Computed values

Ca4LuB3O10 in Cm, #8, substitutional silicon impurity at the boron site (Si_B) (site 2 of 2), 1-in-6 replacement by DFT (PBEsol) -> energy of substitution 2.17 eV
Ag6GeSO8 in I41/amd, #141, substitutional magnesium impurity at the silver site (Mg_Ag) (4-fold site), 1-in-12 replacement by mBEEF (remark: doubtful: it includes the strain energy of another functional's geometry) -> energy of substitution -4.03 eV
Ga4N3P in Pm, #6, substitutional arsenic impurity at the nitrogen site (As_N) (site 3 of 3), 1-in-12 replacement by HSE06 hybrid DFT (remark: doubtful: it includes the strain energy of another functional's geometry) -> energy of substitution 0.98 eV
BaAl4O7 in C2/c, #15, substitutional silicon impurity at the aluminum site (Si_Al) (site 2 of 2), 1-in-8 replacement by WC (remark: doubtful: it includes the strain energy of another functional's geometry) -> energy of substitution 3.01 eV
stannite Cu2HgSnSe4, substitutional chromium impurity at the copper site (Cr_Cu), 1-in-8 replacement by DFT (PBEsol) -> energy of substitution 0.88 eV
LiLaC2N4 in P21/m, Cd substituting for Li, 1 in 4 by optB88-vdW (remark: doubtful: it includes the strain energy of another functional's geometry) -> energy of substitution 4.14 eV
Ti12AgIn3 in P4/mmm, Pb substituting for In (site 2 of 2), 1 in 6 by SOGGA11 (remark: doubtful: it includes the strain energy of another functional's geometry) -> energy of substitution -0.13 eV
CrHfCN in Cm, Mn substituting for Cr, 1 in 8 by DFT (PBEsol) -> energy of substitution 0.48 eV
Mg2YAu in F-43m, #216, substitutional calcium impurity at the yttrium site (Ca_Y), 1-in-8 replacement by MACE-MPA-0 (machine-learned potential) -> energy of substitution 0.38 eV
Sb2Se2Te in R3m, Ta substituting for Sb (next to 6 Se), 1 in 14 by TM (remark: doubtful: it includes the strain energy of another functional's geometry) -> energy of substitution 0.10 eV
Ba2CuO3 in Immm, #71, substitutional zirconium impurity at the barium site (Zr_Ba), 1-in-10 replacement by PET-OMat-S (machine-learned potential) -> energy of substitution -2.04 eV
SbGaSe2Te, substitutional bromine impurity at the selenium site (Br_Se) (2-fold site) in a sheet, 1-in-8 replacement by HSE06 hybrid DFT (remark: doubtful: it includes the strain energy of another functional's geometry) -> energy of substitution 0.50 eV
Ti5Co3 in P4/mmm, #123, substitutional nickel impurity at the cobalt site (Ni_Co) (13-fold site), 1-in-12 replacement by r2SCAN meta-GGA -> energy of substitution 0.16 eV
Al7N2As5 in Cm, #8, substitutional silicon impurity at the aluminum site (Si_Al) (site 4 of 4), 1-in-14 replacement by HSE06 hybrid DFT (remark: doubtful: it includes the strain energy of another functional's geometry) -> energy of substitution 1.24 eV
Zr2Si in I4/mcm, Nb substituting for Zr, 1 in 16 by r2SCAN meta-GGA -> energy of substitution 0.30 eV
LiC2O2 in C2/m, #12, substitutional silicon impurity at the carbon site (Si_C) (site 2 of 2), 1-in-20 replacement by r2SCAN meta-GGA -> energy of substitution -0.18 eV